Fm-3m SrF2(110) on R-3m LaSb5O12(10-14) | r²SCAN+rVV10 with HSE06 band edges | valence band lineup (film measured from the substrate) -2.09 eV | conduction band lineup (film measured from the substrate) 2.28 eV
monoclinic As₂Se₃ (010)/orthorhombic Sr₂SnS₄ (010) interface, coincidence cell 3 | r²SCAN+rVV10 with HSE06 band edges | valence band lineup (film measured from the substrate) 0.159 eV | conduction band lineup (film measured from the substrate) -1.46 eV
Fm-3m Li2S(110) on F-43m ZnSe(110) | r²SCAN+rVV10 with HSE06 band edges | valence band lineup (film measured from the substrate) -1.21 eV | conduction band lineup (film measured from the substrate) 0.777 eV
zinc-blende ZnTe (110)/tetragonal MgH₂ (110) interface | r²SCAN+rVV10 with HSE06 band edges | valence band lineup (film measured from the substrate) 2.49 eV | conduction band lineup (film measured from the substrate) -0.351 eV
fluorite CaF₂ (111)/cubic AgCl (111) interface | r²SCAN+rVV10 with HSE06 band edges | valence band lineup (film measured from the substrate) -2.95 eV | conduction band lineup (film measured from the substrate) 4.18 eV
tetragonal LaOCl (001)/cubic CsPbBr₃ (100) interface | r²SCAN+rVV10 with HSE06 band edges | valence band lineup (film measured from the substrate) -2.61 eV | conduction band lineup (film measured from the substrate) 1.97 eV
cubic ZnGa₂O₄ (100)/zinc-blende ZnTe (100) interface, coincidence cell 2 | r²SCAN+rVV10 with HSE06 band edges | valence band lineup (film measured from the substrate) -2.95 eV | conduction band lineup (film measured from the substrate) -0.569 eV
rock-salt LiI (110)/tetragonal CdGeAs₂ (101) interface | r²SCAN+rVV10 with HSE06 band edges | valence band lineup (film measured from the substrate) -1.43 eV | conduction band lineup (film measured from the substrate) 3.08 eV